Calculated properties

(100) InY4Se3 surface [No. 139], d_slab = 8.7 Å; PBEsol (remark: doubtful); electronic DOS in a window of about ±0.2 eV centered on the Fermi energy: 0.377 states/eV per atom
InNb6Ta [No. 200], neutral Nb-on-Ta antisite (Nb_Ta), 32-atom host supercell; SOGGA; electronic DOS in a window of about ±0.4 eV centered on the Fermi energy: 0.991 states/eV per atom
TiCo2B4 [Immm], neutral B vacancy (3-fold site), 35-atom cell; r2SCAN+rVV10; electronic DOS in a window of about ±0.4 eV centered on the Fermi energy: 0.496 states/eV per atom
scheelite VScO4, Pd substituting for vanadium (Pd_V), 1/4 substitution; PBEsol+U; total spin magnetic moment of the cell: 0.999 Bohr magnetons; largest single-site spin moment (m_max): 0.266 Bohr magnetons
(11-20) AlIn2N3 surface [No. 164], d_slab = 6.3 Å; PET-OMat-S (machine-learned potential); surface energy: 1.32 J/m2
Sn2Mg5 [No. 15], neutral Mg vacancy defect (Vac_Mg) (11-fold site), 28-atom host supercell, Mg-rich regime; PET-MAD-S 1.6 (machine-learned potential); E_form: 0.17 eV
InAl3N4 [P21]; HSE06; calculated largest energy gap near the Fermi level: 3.808 eV; calculated E_LUMO − E_HOMO: 3.808 eV
SrMg2F6 [P-31m], Cu substituting for Mg, 1 in 6; HSE06; calculated largest energy gap near the Fermi level: 4.613 eV; calculated E_LUMO − E_HOMO: 4.613 eV; total spin magnetic moment of the cell: 1 Bohr magnetons; largest single-site spin moment (m_max): 0.841 Bohr magnetons
BiInMg [No. 216]; HSEsol (remark: doubtful: the gap is so narrow that the bands may be crossed or inverted); calculated smallest direct gap: 0.019 eV
ZnPVO5 [C2/c], neutral P-on-V antisite, 32-atom cell; HISS (remark: doubtful: the cell's symmetry or starting geometry may have kept it from a lower structure); calculated largest energy gap near the Fermi level: 2.868 eV; calculated E_LUMO − E_HOMO: 2.868 eV
(100) Pd4Sr2P3 surface [No. 119], d_slab = 6.3 Å; PBEsol; electronic DOS in a window of about ±0.2 eV centered on the Fermi energy: 0.475 states/eV per atom
K2Po [Fm-3m], (111) surface, 19.1 Å film; HSE12; valence band maximum below the vacuum level: 4.06 eV
(110) NiRu4Zr5 surface [No. 123], d_slab = 9.1 Å; HISS; electronic DOS in a window of about ±0.2 eV centered on the Fermi energy: 0.575 states/eV per atom
(11-20) NiZr2P2 surface [No. 194], d_slab = 7.5 Å; HSE06 (remark: doubtful: it includes the strain energy of another functional's geometry); surface energy: 2.13 J/m2
ZnCd5S4Se2 [No. 25]; PET-OMat-S (machine-learned potential); heat of formation: -0.65 eV/atom
La3Co2Ge4 [C2/m], (010) surface, 6.2 Å film; BEEF-vdW; vacuum work function: 3.50 eV
B7P2As3Sb2 [No. 160], Ge substituting for P (Ge_P) (site 1 of 2), 1/6 substitution; r²SCAN (remark: doubtful); substitution energy: 1.35 eV
Ba4PBiO [I4mm], (100) surface, 10.2 Å film; LDA (remark: doubtful: it includes the strain energy of another functional's geometry); surface energy: 0.63 J/m2
MoFeO4 [No. 216], neutral Fe vacancy defect (Vac_Fe), 24-atom host supercell; HSE06; electronic DOS in a window of about ±0.4 eV centered on the Fermi energy: 0.142 states/eV per atom; spin polarization P close to the Fermi level: -100 %; total spin magnetic moment of the cell: 14 Bohr magnetons; largest single-site spin moment (m_max): 3.861 Bohr magnetons
(010) Sn2Pb2MgSe5 surface [No. 44], d_slab = 12.0 Å; HSE06; valence band maximum below the vacuum level: 4.49 eV
ZnRh4Ge2 [No. 123], neutral interstitial N atom (N_i), supercell size: 28 atoms, reference: pure elements; r²SCAN (remark: doubtful); E_form: 2.49 eV
(0001) Mo2W2Ta surface [No. 166], d_slab = 13.7 Å; HSE03; electronic DOS in a window of about ±0.2 eV centered on the Fermi energy: 0.615 states/eV per atom
Rh3W [No. 194]; PBEsol; electronic DOS in a window of about ±0.4 eV centered on the Fermi energy: 0.688 states/eV per atom
Ni2PdFe2Mn, (110)-oriented film, thickness ≈ 7 Å; HSE06; electronic DOS in a window of about ±0.2 eV centered on the Fermi energy: 0.256 states/eV per atom; spin polarization P close to the Fermi level: -14.25 %; largest single-site spin moment (m_max): 4.372 Bohr magnetons
Sn3In3Au4Sb2 [No. 8], neutral Sb-on-Au antisite (Sb_Au) (next to 5 In and 3 Sb), supercell size: 36 atoms, reference: pure elements; r²SCAN; E_form: 1.38 eV
LaNi2GeN [Cmcm], (100) surface, 3.7 Å film; SG4; vacuum work function: 3.13 eV
(100) RhCoBaGe2 surface [No. 119], d_slab = 6.1 Å; LDA (remark: doubtful: it includes the strain energy of another functional's geometry); surface energy: 1.42 J/m2
(100) CuTiSb surface [No. 139], d_slab = 11.6 Å; PET-OMAD-S (machine-learned potential); surface energy: 1.32 J/m2
ZnFe4Ti [No. 216], neutral Ti-on-Fe antisite (Ti_Fe), 24-atom host supercell; r²SCAN (remark: doubtful); average outward displacement of the defect's nearest neighbors: 0.029 Å; maximum displacement of a host atom from its unrelaxed position: 0.071 Å
hcp Ba [P63/mmc], (0001) surface, 10.7 Å film; MACE-MPA-0 (machine-learned potential); surface energy: 0.24 J/m2
Ir2CoZn, (110) film, about 8 Å thick; PBEsol; electronic DOS in a window of about ±0.2 eV centered on the Fermi energy: 1.180 states/eV per atom; spin polarization P close to the Fermi level: -30.85 %; largest single-site spin moment (m_max): 1.531 Bohr magnetons
Rb3HCl2, (11-20)-oriented film, slab thickness ca. 9 Å, Miller indices {110} referred to the underlying cubic lattice; HSEsol; valence band maximum below the vacuum level: 4.43 eV